First-principles data

At the HSE06-D3//r2SCAN+rVV10 level, N2O adsorbed on fluorinated monoclinic HfO2(001) with 7.6 bridging F per nm² (coverage 0.95 per nm², intact) (remark: not checked against measurements; one of several forms of this termination; the surface is metastable, as it has a lower form) shows an adsorption energy, defined as E(adsorbate/surface) − E(surface) − E(free adsorbate) of -0.52 eV.

At the r2SCAN+rVV10//rev-vdW-DF2 level, TiF4/C54-TiSi2(131) (Si/Ti-terminated, axis convention a < b < c) (remark: the same calculation in rev-vdW-DF2 missed its lab check; some starts fell apart, so it may be short-lived) shows an energy of adsorption (negative = exothermic) of -2.91 eV and an energy of formation from Ti(s), HF(g) and H2(g) of -8.85 eV.

At the rev-vdW-DF2 level, adsorbed CO2 on Si-terminated CoSi2(111) (remark: this method missed its lab check) shows an energy of adsorption (negative = exothermic) of -0.68 eV and an E_form (ref. H2O(g), CH4(g), H2(g)) of 1.31 eV.

According to RPA@PBEsol//r2SCAN+rVV10, adsorbed H2S on bare Mo(110) (coverage 0.89 per nm², intact) (remark: not checked against measurements; at best metastable, as a reacted form is lower in r2SCAN+rVV10) has an adsorption energy, defined as E(adsorbate/surface) − E(surface) − E(free adsorbate) of -1.00 eV.

At the RPBE-D3//r2SCAN+rVV10 level, pyridine adsorbed on fluorinated bixbyite Y2O3(111), with 3.1 bridging F per nm² (coverage 0.52 per nm², intact) (remark: not checked against measurements) shows an adsorption energy, defined as E(adsorbate/surface) − E(surface) − E(free adsorbate) of -1.18 eV.

At the RPBE//rev-vdW-DF2 level, O2 adsorbed on the Rh(111) surface precovered with 6.0 × 10^14 O atoms/cm² (1.01 nm² cell) (remark: the same calculation in rev-vdW-DF2 missed its lab check on clean surfaces) shows an energy of adsorption (negative = exothermic) of -0.45 eV.

At the rev-vdW-DF2 level, CF4 adsorbed on bare RuAl(110) (coverage 1.00 per nm², intact) (remark: the same calculation in r2SCAN+rVV10 missed its lab check) shows an adsorption energy, defined as E(adsorbate/surface) − E(surface) − E(free adsorbate) of -0.15 eV.

At the rev-vdW-DF2 level, Al(OMe)3 adsorbed on bare Cu(111) (coverage 1.14 per nm², intact) (remark: the same calculation in r2SCAN+rVV10 missed its lab check; counts from the monomer, though the vapour can be largely dimers) shows an adsorption energy, defined as E(adsorbate/surface) − E(surface) − E(free adsorbate) of -1.40 eV.

According to rev-vdW-DF2//r2SCAN+rVV10, MeSO3H adsorbed on amorphous Al2O3 with 7.2 OH per nm² (coverage 0.90 per nm², intact) (remark: not checked against measurements; one small patch, and a learned potential made the glass; the surface is metastable, as it has a lower form; at best metastable, as a reacted form is lower in r2SCAN+rVV10) has an adsorption energy, defined as E(adsorbate/surface) − E(surface) − E(free adsorbate) of -1.33 eV.

According to rev-vdW-DF2//r2SCAN+rVV10, CHF3/H/Si0.5Ge0.5(100)-(2×1) with 1 ML H, i.e. one H per surface dimer atom (coverage 0.82 per nm², intact) (remark: not checked against measurements; one random arrangement of the alloy) has an adsorption energy, defined as E(adsorbate/surface) − E(surface) − E(free adsorbate) of -0.17 eV.

According to RPBE-D3//r2SCAN+rVV10, Mo(C6H6)2 on amorphous SiO2 (4.1 F per nm²) (coverage 0.69 per nm², intact) (remark: not checked against measurements; one small patch, and a learned potential made the glass; the surface is metastable, as it has a lower form) has an adsorption energy, defined as E(adsorbate/surface) − E(surface) − E(free adsorbate) of -0.55 eV.

At the r2SCAN+rVV10 level, SiF4 adsorbed on unsupported graphene (coverage 0.77 per nm², intact) (remark: not checked against measurements) shows an adsorption energy, defined as E(adsorbate/surface) − E(surface) − E(free adsorbate) of -0.26 eV.

At the r2SCAN+rVV10//rev-vdW-DF2 level, NO adsorbed on the Mo/N-terminated (001) surface of β-Mo2N (remark: the same calculation in rev-vdW-DF2 missed its lab check) shows an energy of adsorption (negative = exothermic) of -3.85 eV and an E_form (ref. NH3(g), H2O(g), H2(g)) of 0.60 eV.

At the RPA@PBEsol//r2SCAN+rVV10 level, dimethylaluminium chloride adsorbed on adsorbate-free Al(111) (coverage 0.91 per nm², intact) (remark: not checked against measurements; counts from the monomer, though the vapour can be largely dimers) shows an adsorption energy, defined as E(adsorbate/surface) − E(surface) − E(free adsorbate) of -0.58 eV.

According to rev-vdW-DF2//r2SCAN+rVV10, the β-Si3N4(0001) surface bearing 6.0 NH2 and 6.0 NH per nm², with adsorbed TiF4 (coverage 0.67 per nm², intact) (remark: not checked against measurements) has an adsorption energy, defined as E(adsorbate/surface) − E(surface) − E(free adsorbate) of -0.99 eV.

According to rev-vdW-DF2//r2SCAN+rVV10, TiBr4 adsorbate on a substrate-free MoS2 monolayer (coverage 0.72 per nm², intact) (remark: not checked against measurements) has an adsorption energy, defined as E(adsorbate/surface) − E(surface) − E(free adsorbate) of -0.46 eV.

According to r2SCAN+rVV10, C2H6 on the 2×1 reconstructed Si(100) surface terminated by one F per dimer atom (coverage 0.85 per nm², intact) (remark: not checked against measurements) has an adsorption energy, defined as E(adsorbate/surface) − E(surface) − E(free adsorbate) of -0.19 eV.

At the r2SCAN+rVV10//rev-vdW-DF2 level, MeCpH adsorbed on Ru(0001) (MeCpH: 1-methylcyclopentadiene) (remark: the same calculation in rev-vdW-DF2 missed its lab check) shows an energy of adsorption (negative = exothermic) of -2.78 eV and a reaction energy of formation from gaseous CH4 and gaseous H2 of 4.53 eV.

According to r2SCAN+rVV10 in VASP, SiMe2(NMe2)2 adsorbed on hydroxylated rutile SnO2(110), with 4.7 terminal OH and 4.7 bridging OH per nm² (coverage 0.78 per nm², intact) (remark: not checked against measurements; depends on the slab's thickness) has an adsorption energy, defined as E(adsorbate/surface) − E(surface) − E(free adsorbate) of -0.83 eV.

At the optB88-vdW//rev-vdW-DF2 level, atomic Br adsorbed on Si-terminated tetragonal WSi2(112) (remark: the same calculation in rev-vdW-DF2 missed its lab check) shows an energy of adsorption (negative = exothermic) of -3.29 eV and a reaction energy of formation from gaseous HBr and gaseous H2 of -1.66 eV.

According to r2SCAN+rVV10//rev-vdW-DF2, CH3NH2* on the Ni-terminated δ-Ni2Si(100) surface (axes b < a < c) (remark: the same calculation in rev-vdW-DF2 missed its lab check) has an energy of adsorption (negative = exothermic) of -1.59 eV and an E_form (ref. CH4(g), NH3(g), H2(g)) of -0.44 eV.

According to rev-vdW-DF2//r2SCAN+rVV10, ZrCl4 on hydroxylated β-phase Ga2O3(010), 5.8 terminal and 5.8 bridging OH per nm² (coverage 0.73 per nm², intact) (remark: not checked against measurements; partly dissociated, with a bond stretched by over 18%; at best metastable, as a reacted form is lower in r2SCAN+rVV10) has an adsorption energy, defined as E(adsorbate/surface) − E(surface) − E(free adsorbate) of -2.01 eV.

According to optB88-vdW//rev-vdW-DF2, the HCHO adsorbate on Ir(111) (remark: the same calculation in rev-vdW-DF2 missed its lab check; some starts fell apart, so it may be short-lived) has an energy of adsorption (negative = exothermic) of -1.03 eV and an E_form (ref. CH4(g), H2O(g), H2(g)) of 1.23 eV.

At the rev-vdW-DF2//r2SCAN+rVV10 level, ZnEt2 adsorbed on amorphous Si2N2O with 1.7 NH2, 3.4 OH and 3.4 NH per nm² (coverage 0.85 per nm², intact) (remark: not checked against measurements; one small patch, and a learned potential made the glass; the surface is metastable, as it has a lower form) shows an adsorption energy, defined as E(adsorbate/surface) − E(surface) − E(free adsorbate) of -0.62 eV.